| formula | symmetry | case | method | remark | result |
|---|---|---|---|---|---|
| hydroxylated (-111) surface of monoclinic HfO2 with 2.3 terminal and 2.3 bridging OH groups per nm² | - | surface Hf atom (bonded to 6 O, and to Cl of the adsorbate; 2.0 Å below the adsorbate-free surface's top heavy atom; one of 3 alike) beside the adsorbed product of the step O-H* + MoOCl4 → O-MoOCl3* + HCl, coverage 0.76 per nm² | HSE06 ΔSCF on r2SCAN+rVV10 geometries | its lab check passed, but had no case like this; the product may have lower forms; less sure for a transition metal in a compound | XPS chemical shift of Hf 4f7/2 from the substrate component 0.26 eV |
| copper | Fm-3m, No. 225 | freestanding 1.07-nm-thick (100)-oriented thin film, 6 atomic layers, with 7.8 F atoms/nm² adsorbed in an ordered layer on the top face, 300 K, current along [001] | RPBE on rescaled r2SCAN geometries | not checked against measurements | Sharvin conductance per unit width with EF shifted by -0.2 eV 9.36 G₀/nm; Sharvin conductance per unit width with EF shifted by -0.1 eV 8.09 G₀/nm; Sharvin conductance per unit width with EF shifted by +0.1 eV 10.1 G₀/nm; Sharvin conductance per unit width with EF shifted by +0.2 eV 11.6 G₀/nm |
| cobalt aluminide | Pm-3m, No. 221 | freestanding 0.2-nm-thick (110)-oriented thin film, 1 atomic layer | r2SCAN on rescaled PBEsol geometries | - | highest atom-resolved magnetic moment 1.77 Bohr magnetons; lowest site magnetic moment (largest moment taken as positive) -0.03 Bohr magnetons; Σμ_i over all atoms in the 2-atom cell 1.74 Bohr magnetons |
| TiN(100) (clean surface) | - | reaction SiH2I2 → SiH2I* + I* at a full inhibitor layer of butanethiol (bound by BuSH → C4H9S* + ½ H2; 5.6 per nm²), less one molecule per cell,, 1.78 nm² cell | optB88-vdW//r2SCAN+rVV10 | not checked against measurements; the reference layer relaxed to a lower form; the top may be a constrained point on the way into the layer | ETS − E(separated reactants) -0.11 eV |
| amorphous SiO2 surface with an OH density of 4.1 nm⁻² | - | reaction O-H* + MoOF4 → O-MoOF3* + HF, 1.45 nm² cell | r2SCAN+rVV10 | one patch of a glass that a learned potential made; the slab has a lower form | H–F separation at the saddle point for the bond that forms 1.41 Å; Mo–O separation at the saddle point for the bond that forms 2.06 Å; O–H separation at the saddle point for the bond that breaks 1.03 Å; Mo–F separation at the saddle point for the bond that breaks 2.05 Å; lower bound for the imaginary normal-mode frequency of the first-order saddle point 375 cm⁻¹; zero-point energy correction to the transition-state energy relative to the separated reactants -0.08 eV |
| Al in place of Hf at the 180° domain wall on (010) in polar orthorhombic (Pca21) Hf0.5Zr0.5O2 | - | with the tetragonal pattern kept and the polar layers in register, cations ordered in planes that alternate along c, at +1% biaxial strain across the polar axis, charge -1, defect at (0, 0, 0) of the non-polar parent's cell, one defect per 53 Å² of wall, wall moving with oxygen staying in its cation tetrahedron | PBEsol on r2SCAN+rVV10 geometries | not checked against measurements; the wall slides freely from some places; uncorrected for its images' field, which can attract the wall | overall energy barrier for the domain wall to pass the defect, easier direction 0.533 eV; overall activation energy for the domain wall to cross the defect, harder direction 0.533 eV |
| InGaZnO4 in a low-density amorphous state at 5.24 g/cm³ | - | Zn atom (neighbours O at 1.93, 1.96, 1.96 and 2.11 Å; nearest metal Ga at 2.93 Å), defect-free, quenched sample 8 | HSE06 ΔSCF on r2SCAN geometries | not checked against measurements; a learned potential made the glass | Zn 2p binding energy relative to the average for zinc in the defect-free film 0.04 eV |
| borophosphosilicate glass with a 3:2:14 molar ratio of boron to phosphorus to silicon (model composition Si28B6P4O75) | - | one CO molecule, at one cell's lowest site, centred 3.03 Å from the nearest atom of the undisturbed glass, closest contact O to O 2.83 Å | PBE0-D3(BJ) on r2SCAN+rVV10 geometries | not checked against measurements; the glass is a bond-switching model | E(host + dissolved gas) − E(host) − E(free gas) -0.27 eV |
| sinoite (disilicon dinitride oxide) | - | complex of H in an interstitial position and a N vacancy defect, charge -1, spin 1/2, about C1 symmetry, nucleus: Si with 1 O at 1.68 Å, 2 N at 1.78 to 1.80 Å and 1 Si at 2.52 Å, 2.69 Å from the atom with the most spin | HSE06 | this charge is never the stable one; the isotropic part lacks core polarization | ²⁹Si isotropic hyperfine coupling constant -73.4 MHz; b(²⁹Si) (A∥ = a + 2b) -17.6 MHz |
| wurtzite AlN with Zn on 8.33% of the cation sites and Si on 8.33% of the cation sites | - | (0001) film at -1% biaxial strain, one quasi-random Al40Zn4Si4N48 cell | r²SCAN | the same calculation in r2SCAN+rVV10 missed its lab check | kt^2 3.9 % |
| CoCl2(10-14) | - | reaction Co* + 2 Cl* + CO(g) → Co vacancy + CoCl2(CO)(g) at a top Co atom (originally bonded to 5 Cl), 1.49 nm² cell | ωB97M-V//r2SCAN+rVV10 | not checked against measurements; another spin state is close in energy | overall reaction energy, normalized per atom removed 3.33 eV |
| wurtzite AlN alloyed with Sc at 8.33% of the cation sites | - | (0001) film at +3% biaxial strain, one quasi-random Al44Sc4N48 cell | r²SCAN | not checked against measurements | lattice parameter a 3.240 Å; c-axis lattice constant 4.881 Å |